compound, space group, system, method, remark, surface energy [J/m2]
CoPt2(1 0 3) surface, I4/mmm, -, r2SCAN meta-GGA, -, 1.81
Cs2Cd6S7, P42nm, (210) surface, r2SCAN+rVV10, -, 0.52
ClMgNaS(0 0 1) surface, Pnma, -, r2SCAN meta-GGA, -, 0.38
In2Ru4Ta3(0 0 1) surface, I4/mmm, -, r2SCAN meta-GGA, -, 0.53
ordered Sc3In0.5Ga0.5(30-31) surface, P-6m2, -, r2SCAN meta-GGA, -, 1.27
CsLaTe4(0 0 1) surface, P4/nbm, -, r2SCAN meta-GGA, -, 0.24
FePRu(10-10) surface, P-62m, -, r2SCAN meta-GGA, -, 1.95
Ba2Ga(1 0 2) surface, Pnma, -, r2SCAN+rVV10, -, 0.54
Br2C3ScZr3(0 0 1) surface, P21/m, -, r2SCAN meta-GGA, -, 0.03
BeZrN2, P3m1, (01-12) surface, r2SCAN meta-GGA, -, 1.30
Al7Ru5Zn(2 -1 3) surface, P-1, -, r2SCAN meta-GGA, -, 2.00
ordered RuSn0.25Ge0.5Si0.25(0 1 0) surface, P1, -, r2SCAN meta-GGA, -, 1.69
Mg3Te12TlZn8(0 0 1) surface, P1, -, r2SCAN meta-GGA, -, 0.28
PbSb2O6-type SrSb2O6, P-31m, (0001) surface, r2SCAN+rVV10, -, 1.06
Al9Cu2Y3(0 1 1) surface, Immm, -, r2SCAN meta-GGA, -, 1.37
Al7Te10, R32, (21-31) surface, r2SCAN+rVV10, perhaps lowered by a distortion, 0.51
LuOs3ReTa3(31-42) surface, R-3m, -, r2SCAN meta-GGA, -, 2.80
MgN3Zr2(01-12) surface, P-3m1, -, r2SCAN meta-GGA, -, 1.38
N18Ta35W(2 0 1) surface, Cm, -, r2SCAN meta-GGA, -, 2.94
SnTe16Zn15(1 1 0) surface, I-43m, -, r2SCAN+rVV10, -, 0.33
Cr3Se4(1 1 1) surface, Fd-3m, -, r2SCAN meta-GGA, -, 0.57
AgCuGeS4Sr(1 0 0) surface, I-4, -, r2SCAN+rVV10, -, 0.52
S2Sn(2 1 1) surface, Imma, -, r2SCAN+rVV10, -, 0.31
C2Ce2Ta(0 1 0) surface, Immm, -, r2SCAN meta-GGA, -, 1.16
Ba7O24Ta8(1 1 1) surface, Pm-3m, -, r2SCAN meta-GGA, -, 1.44
Ga2La2O7Sr(1 0 0) surface, I4/mmm, -, r2SCAN meta-GGA, -, 1.23
Sn3Th2Y3(0001) surface, P63/mcm, -, r2SCAN meta-GGA, -, 1.05
BeO(11-20) surface, R3m, -, r2SCAN meta-GGA, -, 1.62
AlCsO4Te(1 1 0) surface, Pna21, -, r2SCAN meta-GGA, -, 0.47
I4K6Pd(10-11) surface, R-3c, -, r2SCAN+rVV10, -, 0.21
GaAl3N4, Pm, (011) surface, r2SCAN meta-GGA, -, 2.28
GeNdO6ScSr(0 1 0) surface, Pc, -, r2SCAN meta-GGA, -, 1.30